First-principles data

r2SCAN run on FeSi3 (space group Pbam) finished: crystallographic density Dx = 4.38 g cm⁻³, decomposition energy (negative if stable) = 85 meV/atom, cohesive energy = 4.80 eV per atom, density of states at the Fermi energy = 0.16 per eV per atom
r²SCAN+U run on CaCu3Al2Os2O12 (space group Pn-3), no spin finished: crystallographic density Dx = 7.36 g cm⁻³, density of states at the Fermi energy = 0.626 per eV per atom
r2SCAN run on PaCmFe4 (space group P-3m1) finished: crystallographic density Dx = 11.83 g cm⁻³, decomposition energy (negative if stable) = 43 meV/atom, cohesive energy = 4.77 eV per atom, density of states at the Fermi energy = 1.04 per eV per atom
r²SCAN+rVV10 run on Pt2TeSe4 (space group P-1) finished: crystallographic density Dx = 8.67 g cm⁻³, decomposition energy (negative if stable) = 28 meV/atom, cohesive energy = 4.00 eV per atom, density of states at the Fermi energy = 0.15 per eV per atom
r2SCAN run on BaKr2F6 (space group C2/m) finished: crystallographic density Dx = 3.68 g cm⁻³, decomposition energy (negative if stable) = 53 meV/atom, cohesive energy = 2.20 eV per atom
r2SCAN run on Ta2NbCo9 (space group P-3m1) finished: crystallographic density Dx = 11.49 g cm⁻³, decomposition energy (negative if stable) = 39 meV/atom, cohesive energy = 5.46 eV per atom, density of states at the Fermi energy = 0.67 per eV per atom
r²SCAN+rVV10 run on ZnGaSnSb3 (space group C222_1) finished: crystallographic density Dx = 5.68 g cm⁻³, decomposition energy (negative if stable) = 3 meV/atom, cohesive energy = 2.88 eV per atom
r2SCAN run on MnP-type PtGe (space group Pnma) finished: crystallographic density Dx = 13.54 g cm⁻³, decomposition energy (negative if stable) = -32 meV/atom, cohesive energy = 5.25 eV per atom, density of states at the Fermi energy = 0.24 per eV per atom
r²SCAN+rVV10 run on SrAuAs (space group P63/mmc) finished: crystallographic density Dx = 8.18 g cm⁻³, decomposition energy (negative if stable) = -122 meV/atom, cohesive energy = 3.99 eV per atom, density of states at the Fermi energy = 0.03 per eV per atom
r²SCAN+rVV10 run on Sc4Se5 (space group P21/c) finished: crystallographic density Dx = 4.84 g cm⁻³, decomposition energy (negative if stable) = 0 meV/atom, cohesive energy = 5.34 eV per atom, density of states at the Fermi energy = 0.41 per eV per atom
r²SCAN+U run on NiCr2ZrO6 (space group Pna2_1) finished: crystallographic density Dx = 5.53 g cm⁻³, decomposition energy (negative if stable) = 125 meV/atom
r2SCAN run on W2RhZn (space group Pmmn) finished: crystallographic density Dx = 15.18 g cm⁻³, decomposition energy (negative if stable) = 342 meV/atom, cohesive energy = 5.61 eV per atom, density of states at the Fermi energy = 0.79 per eV per atom
r²SCAN+rVV10 run on Na3SmSb2 (space group Ia-3) finished: crystallographic density Dx = 3.93 g cm⁻³, decomposition energy (negative if stable) = 65 meV/atom
r²SCAN+rVV10 run on Au2O (space group Pn-3m) finished: crystallographic density Dx = 13.10 g cm⁻³, cohesive energy = 3.41 eV per atom
r²SCAN+U run on MnGa3O6 (space group P1) finished: crystallographic density Dx = 6.08 g cm⁻³
r2SCAN run on BaTi4Cu2 (space group P4/mmm) finished: crystallographic density Dx = 4.89 g cm⁻³, decomposition energy (negative if stable) = 33 meV/atom, cohesive energy = 4.15 eV per atom, density of states at the Fermi energy = 0.54 per eV per atom